Within LAK on r2SCAN geometries, SiGe (space group F-43m) doped with In to 1.5×10²¹ cm⁻³ (6.25% substitution of Si) (atomically ordered alloy, neutral dopants on a regular lattice, r2SCAN cell of the dopant-free crystal, SOC off) (remark: not checked against measurements) is found to have an impurity scattering potential for holes (rms matrix element times cell volume) at q = 0.80 Å⁻¹ and 0.36 eV from the valence band edge of 150 eV Å³.
Au on Si's site in beta-Si3N4 (P63/m) (charge -2, spin 1/2, about C1 symmetry, nucleus: Si with 4 N at 1.67 to 1.75 Å, 3.14 Å from the atom with the most spin) was studied in HSE, where its atomic spin population (Voronoi partitioning) equals 0.012 electrons, its l = 1 component of the spin population in the atom's PAW sphere equals 0.002 electrons and its d contribution to the site's PAW-sphere spin magnetisation equals 0.006 electrons.
zinc-doped Hf$_{0.5}$Zr$_{0.5}$O$_2$ in the polar Pca2_1 phase, Zn on 6.25% of cation sites with compensating V_O on 3.12% of O sites (zero stress, single Hf$_{15}$Zr$_{15}$Zn$_2$O$_{62}$ SQS cell, homogeneous polarization switching with polar and spacer layers interchanged) was studied in HSE06 on r2SCAN+rVV10 geometries, where its calculated band gap E$_g$ (at the transition state) equals 5.2 eV.
the isolated neutral Co–Ni diatomic system (energies in the center-of-mass system, collision at zero impact parameter, lowest state found) was studied in scalar-relativistic Hartree-Fock (remark: not checked against measurements), where its distance of closest approach at 3000 eV equals 0.3736 Å.
wurtzite Zn$_{0.67}$Mg$_{0.33}$O:Na (4.17% of cation sites) with compensating O vacancies (2.08% of O sites) (unstressed, disorder represented by a single Zn$_{30}$Mg$_{16}$Na$_2$O$_{47}$ quasirandom cell) was studied in r2SCAN+rVV10, where its volume per cation equals 23.74 Å³, its unit-cell c/a ratio equals 1.583 and its internal parameter u averaged over the cell equals 0.3875.
AlHF$_2$ on the Al-terminated (100) surface of RuAl was studied in r2SCAN+rVV10//rev-vdW-DF2 (remark: the same calculation in rev-vdW-DF2 missed its lab check on binding energies), where its adsorption free energy in the harmonic approximation at 200 °C and 10 Pa equals -1.39 eV, its adsorption free energy in the harmonic approximation at 300 °C and 10 Pa equals -1.12 eV and its adsorption free energy in the harmonic approximation at 400 °C and 10 Pa equals -0.85 eV.
Within transition-state theory on r2SCAN+rVV10, the reaction B-N + NH3 → B-NH2 + H-N of one molecule with one B-N bond in a-SiBCN containing 8 at.% H (Si$_{28}$B$_{24}$N$_{54}$C$_8$H$_{10}$ cell) (one typical scissile bond of 1.58 Å, first coordination shell of the attacked B: 3 N, of the leaving N: 3 B, 1 Si at 103°, 106° and 136° from the bond) (remark: not checked against measurements; the glass is a bond-switching model; other bonds change too; this glass's gap and easiest reactions may be those of defects; no tunnelling or back reaction) is found to have a log10 of the rate in s⁻¹, normalized per bond, at the equilibrium gas loading for 1 bar and 400 °C of -10.0 and a log10 of the rate in s⁻¹, normalized per bond, at the equilibrium gas loading for 1 bar and 900 °C of -4.0.
Within transition-state theory on r2SCAN+rVV10, the reaction O-H* + SiH(NMe2)3 → O-Si(NMe2)3* + H2 (SiH(NMe2)3 = tris(dimethylamino)silane) on model SiOCH: methylated a-SiO$_2$, 2.8 Si-CH$_3$ nm⁻², 1.4 OH nm⁻² (10 Pa gas pressure, 1.45 nm² cell) (remark: this method missed its lab check on sticking probabilities; one patch of a glass that a learned potential made; the slab may have a lower form; with estimated vibrations) is found to have a log10(A / s⁻¹) for the reaction from the adsorbed state at 250 °C of 11.3 and a log10 k$_{fwd}$ (k$_{fwd}$ in s⁻¹, adsorbed reactant) at 250 °C of -5.4.
Interstitial O in Mo (Im-3m) (under 1 bar of O2, if no compound forms) was studied in r²SCAN (remark: this method missed its lab check on heats of solution), where its log10 of the equilibrium concentration of dissolved O in atoms per host atom at 800 °C equals -2.1.
the gas-phase dissociation i-C3F7CN → CF3CFCN + CF3 (parent molecule: heptafluoroisobutyronitrile) was studied in r2SCAN-D4//ωB97X-D3(BJ) (remark: not checked against measurements), where its dissociation energy at 0 K equals 3.00 eV.
An O atom (bonded to 2 In and 1 Ga; to 3 In and 1 Ga without the defect; 3.19 Å from the defect) at interstitial H (charge -1; as H on metal; nearest metals In at 1.8 Å, In at 2.5 Å, In at 2.9 Å, Zn at 3.3 Å and Zn at 3.5 Å) in amorphous indium gallium zinc oxide with an atomic ratio of In:Ga:Zn = 4:1:1 was studied in r²SCAN (remark: not checked against measurements; a learned potential made the glass; usually not the lowest form at this charge; includes a lasting rearrangement of the glass; without the cell's charged background, about 0.2 eV higher per unit of positive charge; with the core hole its sign may differ), where its initial-state contribution to the O 1s binding energy shift from the average over O atoms in the defect-free film equals -0.40 eV and its O 1s binding energy shift without final-state effects, relative to the same atom in the absence of the defect equals 0.06 eV.
gaseous ReO2F (name: fluorodioxorhenium) was studied in ωB97M-V//ωB97X-D3(BJ), where its cation relaxation energy (E$_{relaxed}$ − E$_{neutral}$ geometry) equals -0.14 eV and its energy of the relaxed anion relative to the anion at the neutral geometry equals -0.32 eV.
A Si atom (bonded to 4 C at 1.70 to 1.89 Å; bonded to the added C; 5.0 Å into the 4H-SiC from the interface) at interstitial C (charge -2; 6.5 Å into the 4H-SiC from the interface) in a stack of 4H-SiC(11-20)/SiO$_2$ interface structure was studied in PBEsol ΔSCF on HSE06 geometries (remark: atoms' shifts narrowly missed their lab check; one small model of the interface; the frozen core made Si's shifts 12% too large in test molecules), where its ΔBE (Si 2p, same atom, with defect minus without) equals -1.90 eV, its initial-state Si 2p binding energy shift relative to the same atom in the defect-free structure equals -1.85 eV and its final-state contribution to the Si 2p core-level shift relative to the same atom without the defect equals -0.05 eV.
Within HSE06 ΔSCF on r2SCAN+rVV10 geometries, an O atom (in H3OSi; bonded to H and Si; accepting an H bond from O, donating an H bond to O) of the adsorbed product of the step O-SiH3* + H2O → O-SiH2(OH)* + H2 (earlier: SiH3(NiPr2) binds at O-H and loses NiPr2 as HNiPr2) on amorphous InGaZnO$_4$ with a surface OH density of 6.9 nm⁻² (surface concentration Γ = 0.86 nm⁻²) (remark: its lab check passed, but had no case like this; one small patch, and a learned potential made the glass; the surface is metastable, as it has a lower form; the product may have lower forms) is found to have an O 1s BE (vs. E$_{vac}$ of the adsorbate-free surface, one-point calibration to experiment) of 536.54 eV and an O 1s chemical shift referenced to the substrate's own O 1s line of 2.00 eV.
Within r²SCAN, layered hexagonal (held flat) Al0.83Sc0.17N with compensating vacancies on 2.08% of the cation sites and compensating vacancies on 2.08% of the N sites (unstressed, disorder represented by a single Al$_{39}$Sc$_8$N$_{47}$ quasirandom cell) is found to have a unit-cell edge length a of 3.356 Å and a lattice constant c of 4.250 Å.
Within transition-state theory on r2SCAN+rVV10, the reaction [C2H3O2]* + Hf(NMe2)4 → NMe2* + [C2H3O2]Hf(NMe2)3* (Hf(NMe2)4 = tetrakis(dimethylamido)hafnium) at a full inhibitor layer of acetic acid (bound by AcOH + OH* → C2H3O2* + H2O; 5.4 per nm²), less one molecule per cell, on OH-terminated amorphous Al$_2$O$_3$ (7.2 OH nm⁻²) (10 Pa gas pressure, 1.11 nm² cell) (remark: not checked against measurements; one patch of a glass that a learned potential made; the reference layer relaxed to a lower form; the slab has a lower form; with estimated vibrations) is found to have an Arrhenius activation energy of the reaction from the adsorbed state at 250 °C of 1.79 eV, a log10(A / s⁻¹) for the reaction from the adsorbed state at 250 °C of 13.1, a log10 k$_{fwd}$ (k$_{fwd}$ in s⁻¹, adsorbed reactant) at 250 °C of -4.1 and a log10 of the site-normalised forward rate (s⁻¹) at 250 °C, reverse step neglected of -13.5.